Calculated properties

Q: What does GAM give for CuS2O7 [P-1] (under an applied pressure of 3 GPa)?
A: The magnetic moment is 0.10 μB per atom.

Q: What does DFT (r2SCAN) give for TiB12 [Fm-3m]?
A: The volume is 7.6 Å³ per atom.

Q: What does DFT (PBEsol) give for CdZrF6 [Cmme]?
A: The hole mass (harmonic mean over directions) is 2.351 m_e and the median energy of the optical transitions is 10.43 eV.

Task: estimate the BEEF-vdW result for Lu3In5 [Cmmm].
Answer: formation energy -0.31 eV per atom

Q: What does DFT (PBEsol) give for Mo4AlRuN2 [P-6m2] (-1% uniaxial strain along [11-20])?
A: The density of states within about 0.2 eV of the Fermi level is 0.625 states/eV per atom, the energy relative to the unstrained cell is 0.786 meV/atom and the uniaxial stress, positive in tension is -2.386 GPa.

Task: estimate the DFT (r2SCAN) result for Sr3MoO6 [P21/c] ((100) biaxial strain, ε = -2%).
Answer: lattice constant a 5.874 Å, lattice constant b 5.957 Å, lattice constant c 9.970 Å, density 5.185 g/cm³, mean distance to the nearest neighbour 2.086 Å and shortest distance from O to its first shell of neighbours 1.916 Å

Q: What does hybrid DFT (HSE06) give for RuAg2O2F4 [C2/m] (-1% biaxial strain in the (010) plane)?
A: The calculated band gap is 1.97 eV.

Q: What does PBEsol+DMFT give for Ti2PSe2 [R-3m]?
A: The calculated band gap is 0.00 eV.

Task: estimate the MS-PBEl result for Mn2Rh3Ge [P-3m1] (under an applied pressure of 6 GPa).
Answer: magnetic moment 1.50 μB per atom

Q: What does HLE17 give for Sn2Ta2O7 [C2/m] (remark: doubtful)?
A: The electron effective mass is 1.17 electron masses.

Task: estimate the r2SCAN+SOC result for Ti2PtCuAl2 [P-6m2].
Answer: volume 14.9 Å³ per atom

Q: What does mTASK give for In4S2Se3Te [Pm]?
A: The onset of strong absorption (10 per μm) is 2.687 eV, the reflectance at 589 nm is 24.58 %, the refractive index at 589 nm is 2.954, the extinction coefficient at 589 nm is 0.184, the refractive index at 193 nm is 2.081 and the extinction coefficient at 193 nm is 1.597.